First-principles data

α-GaN, Sn_Ga–F_i, charge +1, spin 1/2, about C1 symmetry, nucleus: Ga with 4 N at 1.95 to 1.96 Å, 2.68 Å from the atom with the most spin / HSE06 hybrid DFT / quadrupole coupling eQVzz/h of ⁶⁹Ga -2.81 MHz / field-gradient asymmetry η 0.72 / net spin on the atom (in its Voronoi cell) -0.001 electrons / net s spin on the atom (in its PAW sphere) -0.002 electrons / net p spin on the atom (in its PAW sphere) -0.005 electrons / net d spin on the atom (in its PAW sphere) 0.002 electrons